DFT results

compound & space group & system & functional & remark & result \\
\hline
ScSe$_2$ (001) surface & C2/m & 15.7 Å film & PBEsol & - & surface energy 0.39 J/m2 \\
MoCuAl$_4$ & P4/mmm & - & HISS & - & density of states within about 0.4 eV of the Fermi energy 0.386 states/eV per atom \\
Ag3Te2 & P-421m & (001) surface, 10.2 Å film & r2SCAN & - & E$_{vac}$ − E$_F$ 5.23 eV \\
Sr$_2$Ca$_4$La & P3m1 & - & r²SCAN+SOC & - & density of states within about 0.2 eV of the Fermi energy 1.373 states/eV per atom \\
C54 RuAl$_2$ & - & bromine-for-ruthenium substitution (BrRu), 1 in 8 & rSCAN & doubtful: it includes the strain energy of another functional's geometry & substitutional energy 6.75 eV \\
SrCa4Mg & P4/mmm & - & PBEsol & - & density of states within about 0.2 eV of the Fermi energy 1.152 states/eV per atom; Voigt–Reuss–Hill shear modulus 9.50 GPa; polycrystalline Young's modulus (Hill) 24.33 GPa; elastic modulus C$_{11}$ 30.17 GPa; elastic modulus C$_{12}$ 10.68 GPa; elastic modulus C$_{13}$ 15.81 GPa \\
YSi$_3$ & I4/mmm & hafnium-for-yttrium substitution (HfY) (site 1 of 2), 12.5% Hf & r2SCAN & - & length of lattice vector a 7.217 Å; unit-cell parameter c 10.66 Å; average distance from the dopant site to its 12 nearest neighbors 2.901 Å; relative change in mean atomic volume -1.711 % \\
InGa$_2$Al$_3$P$_6$ (100) surface & C2 & 5.9 Å film & HSE06 & - & calculated electronic band gap 1.23 eV \\
YbPdPb & P$\bar{6}$2m & zirconium-for-ytterbium substitution (ZrYb), 1 in 9 & PBEsol & - & substitutional energy 0.60 eV \\
Ba$_3$CaSn$_2$Sb$_4$ & C2 & - & r2SCAN & doubtful: it includes the strain energy of another functional's geometry & formation enthalpy -0.85 eV per atom \\
Ca$_2$Au$_3$Sn$_2$ & C2/m & - & HSE12 & - & density of states within about 0.4 eV of the Fermi energy 0.249 states/eV per atom \\
InAl$_4$N$_5$ (100) surface & I$\bar{4}$ & 3.5 Å film & r²SCAN+SOC & - & surface energy 3.43 J/m2 \\